Relaxed structures from a DFT study of the aqueous equilibrium [Pd(C2H3O2)(H2O)3]⁺ ⇌ [Pd(C2H3O2)(OH)(H2O)2] + H⁺; ligand, in any protonation state: acetate

They can include metastable forms and fragments. Learned potentials proposed many of the starting structures.

A dissolved species (2 C, 8 H, 5 O and 1 Pd atoms, singlet), relaxed in B3LYP-D4 in a continuum of water:
16
pbc="F F F"
Pd 0.233 0.494 -1.193
O 0.014 0.471 0.813
C -0.226 -0.562 1.545
C -0.395 -0.279 3.018
O -0.348 -1.728 1.107
H 0.239 0.561 3.334
H -1.447 0.004 3.192
H -0.174 -1.176 3.61
O 0.422 0.686 -3.266
O 0.592 2.422 -1.059
O -0.079 -1.564 -1.432
H 0.506 2.665 -0.124
H -0.906 -1.746 -1.911
H 1.022 0.026 -3.655
H -0.239 -1.826 -0.466
H 0.787 1.553 -3.514

A dissolved species (2 C, 8 H, 5 O and 1 Pd atoms, singlet), relaxed in B3LYP-D4 in a continuum of water:
16
pbc="F F F"
Pd -0.117 0.412 -1.249
O -0.053 0.559 0.763
C -0.096 -0.414 1.605
C 0.012 -0.02 3.058
O -0.195 -1.621 1.288
H -0.277 1.026 3.216
H -0.602 -0.689 3.677
H 1.064 -0.144 3.367
O -0.227 0.431 -3.337
O -0.028 2.374 -1.318
O -0.266 -1.679 -1.269
H 0.087 2.686 -0.406
H -0.227 -1.863 -0.273
H 0.327 -0.249 -3.759
H 0.525 -2.089 -1.659
H 0.073 1.281 -3.705

A dissolved species (2 C, 8 H, 5 O and 1 Pd atoms, singlet), relaxed in B3LYP-D4 in a continuum of water:
16
pbc="F F F"
Pd -0.913 -0.832 -0.686
O -0.065 0.444 0.68
C 1.187 0.684 0.822
C 1.559 1.707 1.867
O 2.089 0.143 0.133
H 0.768 1.819 2.62
H 2.511 1.435 2.344
H 1.7 2.677 1.361
O -2.749 -0.31 0.145
O -1.911 -1.997 -1.927
O 0.892 -1.429 -1.455
H 0.979 -1.172 -2.389
H -1.274 -2.472 -2.482
H -3.486 -0.508 -0.458
H -2.812 0.642 0.341
H 1.526 -0.831 -0.915

A dissolved species with 12 outer waters (2 C, 32 H, 17 O and 1 Pd atoms, singlet), relaxed in B3LYP-D4 in a continuum of water:
52
pbc="F F F"
Pd -0.657 -0.296 0.395
O -0.091 -0.403 2.339
C 0.206 -1.467 3.001
C 0.674 -1.25 4.417
O 0.165 -2.625 2.523
H 0.324 -0.289 4.815
H 0.345 -2.08 5.056
H 1.777 -1.244 4.406
O -1.227 -0.006 -1.56
O -0.839 1.665 0.66
O -0.402 -2.314 0.003
H -0.678 1.868 1.594
H -0.14 -2.652 0.907
H -1.757 -0.781 -1.909
H 0.406 -2.36 -0.577
H -0.401 0.076 -2.108
O 1.193 0.404 -2.617
H 1.255 1.238 -2.069
H 1.346 0.661 -3.538
O 3.283 2.874 0.538
H 4.119 2.701 0.079
H 3.105 2.055 1.072
O -4.561 -0.836 -0.552
H -5.482 -1.132 -0.502
H -4.6 0.079 -0.935
O 1.057 2.552 -1.034
H 1.884 2.744 -0.529
H 0.395 2.246 -0.352
O -0.634 4.23 -2.386
H 0.066 3.68 -1.955
H -0.693 3.894 -3.293
O 2.671 0.661 1.993
H 1.71 0.571 2.122
H 2.932 -0.177 1.531
O 2.716 -3.736 2.457
H 1.772 -3.484 2.553
H 2.703 -4.603 2.026
O 3.419 -1.644 0.741
H 2.882 -1.789 -0.069
H 3.208 -2.409 1.325
O -2.608 3.185 -0.652
H -2.014 3.591 -1.322
H -2 2.6 -0.124
O -4.57 1.647 -1.675
H -3.826 2.216 -1.335
H -4.4 1.55 -2.624
O -2.829 -1.985 -2.283
H -3.556 -1.664 -1.687
H -3.181 -1.895 -3.182
O 1.798 -2.033 -1.513
H 1.65 -1.174 -1.98
H 2.087 -2.663 -2.191
